| Crystal | Space group | Method | Result | measured |
|---|---|---|---|---|
| Fe2GeS4 | No. 82 | r2SCAN | ρ_calc 3.60 g/cm³; energy above the lowest-energy combination of other phases -3 meV per atom; cohesive energy of the solid 4.07 eV atom⁻¹ | - |
| BaCu2O4 | No. 69 | r2SCAN+U | ρ_calc 4.98 g/cm³; energy above the lowest-energy combination of other phases 5 meV per atom | - |
| GaAlSb2 | No. 115 | r2SCAN+rVV10 | ρ_calc 4.90 g/cm³; energy above the lowest-energy combination of other phases 3 meV per atom; cohesive energy of the solid 3.30 eV atom⁻¹ | - |
| Mg4SnW2O12 | No. 148 | r2SCAN | ρ_calc 6.39 g/cm³; energy above the lowest-energy combination of other phases 56 meV per atom; cohesive energy of the solid 5.70 eV atom⁻¹ | - |
| Lu4HfTi3O14 | No. 9 | r2SCAN+U | ρ_calc 7.93 g/cm³ | - |
| CaCoTi2O6 | No. 137 | r2SCAN+U | ρ_calc 4.58 g/cm³; energy above the lowest-energy combination of other phases 14 meV per atom | - |
| Sc2(CN2)3 | R-3c | r2SCAN+rVV10 | ρ_calc 2.38 g/cm³; energy above the lowest-energy combination of other phases -56 meV per atom; cohesive energy of the solid 6.38 eV atom⁻¹ | - |
| Cu2Be7SnTe10 | No. 113 | r2SCAN | ρ_calc 5.39 g/cm³; energy above the lowest-energy combination of other phases 29 meV per atom; cohesive energy of the solid 3.37 eV atom⁻¹ | - |
| Fe5O8 | No. 216 | r2SCAN | ρ_calc 4.69 g/cm³; energy above the lowest-energy combination of other phases 169 meV per atom; cohesive energy of the solid 5.00 eV atom⁻¹; DOS(EF) 0.12 per eV per atom | - |
| Dy2Ir2In | No. 127 | r2SCAN | ρ_calc 12.92 g/cm³; DOS(EF) 0.504 per eV per atom | - |
| LaMnAsO6 | P312 | r2SCAN | ρ_calc 5.50 g/cm³; energy above the lowest-energy combination of other phases 31 meV per atom; cohesive energy of the solid 5.39 eV atom⁻¹ | - |
| D019 Fe3Sn | - | r2SCAN | ρ_calc 8.40 g/cm³; energy above the lowest-energy combination of other phases 68 meV per atom; cohesive energy of the solid 4.23 eV atom⁻¹; DOS(EF) 0.55 per eV per atom | - |
| TiAuIn | No. 216 | r2SCAN | ρ_calc 9.60 g/cm³; energy above the lowest-energy combination of other phases 4 meV per atom; cohesive energy of the solid 3.89 eV atom⁻¹ | - |
| AlVO4 | No. 12 | r2SCAN | ρ_calc 3.70 g/cm³; energy above the lowest-energy combination of other phases 11 meV per atom; cohesive energy of the solid 6.12 eV atom⁻¹ | - |
| TiNb4 | No. 87 | r2SCAN | ρ_calc 7.82 g/cm³; energy above the lowest-energy combination of other phases 21 meV per atom; cohesive energy of the solid 6.04 eV atom⁻¹; DOS(EF) 1.52 per eV per atom | - |
| NaNbSiO5 | No. 62 | r2SCAN | ρ_calc 3.72 g/cm³; energy above the lowest-energy combination of other phases 21 meV per atom; cohesive energy of the solid 6.14 eV atom⁻¹ | - |
| CaC | Immm | r2SCAN | ρ_calc 2.48 g/cm³; energy above the lowest-energy combination of other phases 154 meV per atom; cohesive energy of the solid 4.93 eV atom⁻¹; DOS(EF) 0.59 per eV per atom | - |
| LiZr3C2ON | No. 123 | r2SCAN | ρ_calc 5.77 g/cm³; energy above the lowest-energy combination of other phases 149 meV per atom; cohesive energy of the solid 6.75 eV atom⁻¹; DOS(EF) 0.09 per eV per atom | - |
| Ho6WN6F6 | No. 148 | r2SCAN | ρ_calc 8.32 g/cm³; energy above the lowest-energy combination of other phases 152 meV per atom | - |
| CuCmO2 | No. 166 | r2SCAN+U | ρ_calc 8.44 g/cm³; energy above the lowest-energy combination of other phases 32 meV per atom | - |
| Sr4AsN4 | No. 5 | r2SCAN+rVV10 | ρ_calc 4.43 g/cm³; energy above the lowest-energy combination of other phases 105 meV per atom; cohesive energy of the solid 4.16 eV atom⁻¹ | - |
| SrMg(TeO3)2 | No. 62 | r2SCAN | ρ_calc 4.64 g/cm³; energy above the lowest-energy combination of other phases 39 meV per atom; cohesive energy of the solid 4.49 eV atom⁻¹ | - |
| Gd2Ta2O5N2 | No. 98 | r2SCAN | ρ_calc 9.17 g/cm³; energy above the lowest-energy combination of other phases 23 meV per atom; cohesive energy of the solid 7.25 eV atom⁻¹ | - |
| Ag3In2O4 | P-3m1 | r2SCAN | ρ_calc 7.49 g/cm³; cohesive energy of the solid 3.81 eV atom⁻¹; DOS(EF) 0.16 per eV per atom | - |
| ZrCoIn | No. 189 | r2SCAN | ρ_calc 8.27 g/cm³; energy above the lowest-energy combination of other phases 60 meV per atom; cohesive energy of the solid 4.58 eV atom⁻¹; DOS(EF) 0.67 per eV per atom | - |
| Hf2TiB6 | No. 191 | r2SCAN | ρ_calc 9.19 g/cm³; energy above the lowest-energy combination of other phases 11 meV per atom; cohesive energy of the solid 7.14 eV atom⁻¹; DOS(EF) 0.11 per eV per atom | - |
| Mg2AlVO6 | R3 | r2SCAN | ρ_calc 3.85 g/cm³; energy above the lowest-energy combination of other phases 82 meV per atom; cohesive energy of the solid 5.78 eV atom⁻¹ | - |
| Pd2Si | P-62m | r2SCAN | ρ_calc 9.45 g/cm³; energy above the lowest-energy combination of other phases -102 meV per atom; cohesive energy of the solid 4.97 eV atom⁻¹; DOS(EF) 0.19 per eV per atom | density = 9.589 g/cm³ (Fe2P type, X-ray density) |
| Ca3GeTe4 | No. 160 | r2SCAN+rVV10 | ρ_calc 4.64 g/cm³; energy above the lowest-energy combination of other phases 26 meV per atom; cohesive energy of the solid 4.03 eV atom⁻¹ | - |
| SeOClF | No. 29 | r2SCAN+D4 | ρ_calc 3.05 g/cm³; energy above the lowest-energy combination of other phases 19 meV per atom | - |
| PrPd4Te2 | No. 136 | r2SCAN | ρ_calc 9.72 g/cm³; energy above the lowest-energy combination of other phases -26 meV per atom; DOS(EF) 0.54 per eV per atom | - |
| MgInAlS4 | No. 74 | vdW-DF3-opt2 | ρ_calc 3.43 g/cm³; energy above the lowest-energy combination of other phases 35 meV per atom | - |